DFT results

Task: estimate the r2SCAN+rVV10 result for one HCl molecule in glassy TiSi$_2$O$_6$ (at one cell's bottleneck, in a ring of 1 Ti, 7 Si and 8 O atoms, centred 1.75 Å from the nearest atom of the undisturbed glass, closest contact H to O 1.73 Å) (remark: a learned potential made the glass; for the intact gas, which may also react with the glass).
Answer: hop length d over the migration barrier 6.1 angstrom, largest shift in position of a glass atom from before to after the hop 0.6 angstrom, energy barrier for that single jump from its higher-energy side at coarser settings 1.28 eV and diffusion barrier of that individual hop from its more stable site, with coarser settings 1.82 eV

Task: estimate the r2SCAN+rVV10 result for one HF molecule in amorphous As2Se3 (at one cell's bottleneck, centred 2.19 Å from the nearest atom of the undisturbed glass, closest contact H to Se 2.60 Å) (remark: a learned potential made the glass; the gas only turns or shifts at the saddle; a lower path may be missing).
Answer: hop length d over the migration barrier 0.5 angstrom, largest shift in position of a glass atom from before to after the hop 0.4 angstrom, energy barrier for that single jump from its higher-energy side at coarser settings 0.01 eV and diffusion barrier of that individual hop from its more stable site, with coarser settings 0.09 eV

Q: What does r2SCAN+rVV10 give for one N2 molecule in glassy HfAl$_2$O$_5$ (at one cell's bottleneck, in a ring of 3 Al, 2 Hf and 5 O atoms, centred 1.62 Å from the nearest atom of the undisturbed glass, closest contact N to O 2.20 Å) (remark: a learned potential made the glass; bonds of the glass change; for the intact gas, which may also react with the glass)?
A: The hop length d over the migration barrier is 4.2 angstrom, the largest shift in position of a glass atom from before to after the hop is 0.8 angstrom, the energy barrier for that single jump from its higher-energy side at coarser settings is 0.56 eV and the diffusion barrier of that individual hop from its more stable site, with coarser settings is 1.68 eV.

Task: estimate the r2SCAN+rVV10 result for one triplet O2 molecule in amorphous GeO2 (at one cell's bottleneck, in a ring of 7 Ge and 7 O atoms, centred 2.24 Å from the nearest atom of the undisturbed glass, closest contact O to O 2.53 Å) (remark: a learned potential made the glass; the search can miss sites where the gas takes an electron or reacts).
Answer: hop length d over the migration barrier 6.3 angstrom, largest shift in position of a glass atom from before to after the hop 0.5 angstrom, energy barrier for that single jump from its higher-energy side at coarser settings 0.52 eV and diffusion barrier of that individual hop from its more stable site, with coarser settings 0.58 eV